{"formula": "Zn₂Ni₂SbAs", "sg": "P4mm", "case": "Ga_As center, on 1 of 4 sublattice sites", "xc": "PBEsol", "substitution energy [eV]": -0.35}
{"formula": "NbTaCN", "sg": "P3m1", "case": "(112̄0) face, t_film = 7.5 Å", "xc": "MACE-MPA-0 (machine-learned potential)", "surface energy per unit area [J m-2]": 2.39}
{"formula": "C15 Al₂Sc", "sg": "Fd3̄m", "case": "neutral V_Al center, 24-atom supercell", "xc": "r2SCAN", "avg. 1NN radial relaxation around the defect (+ outward, − inward) [angstrom]": -0.080, "maximum change in position of a host atom [angstrom]": 0.088}
{"formula": "MoNiSi", "sg": "F-43m", "case": "(110) surface, 5.9 Å film", "xc": "PBE", "work function Φ [eV]": 4.74}
{"formula": "Ni₂PtPdGe₂Si₂", "sg": "Pm", "xc": "PBEsol", "density ρ [g/cm³]": 9.200, "average nearest-neighbour interatomic distance [angstrom]": 2.388, "unit cell dimension a [angstrom]": 5.525, "b lattice parameter [angstrom]": 3.454, "c lattice constant [angstrom]": 5.866, "interaxial angle β in the conventional cell [deg]": 90.05}
{"formula": "Zr₃ScSi₄", "sg": "Imm2", "case": "(100) face, t_film = 5.7 Å", "xc": "PBE", "theoretical bandgap [eV]": 0.00}
{"formula": "Al6SbP2As3", "sg": "Cm", "xc": "r2SCAN", "remark": "doubtful: it includes the strain energy of another functional's geometry", "formation energy from the elements [eV per atom]": -0.58}
{"formula": "Ti₂ZrC₃", "sg": "P3̄m1", "case": "P_C center (next to 3 Ti and 3 Zr), on 1 of 12 sublattice sites", "xc": "SCAN", "remark": "doubtful: it includes the strain energy of another functional's geometry", "substitution energy [eV]": 0.68}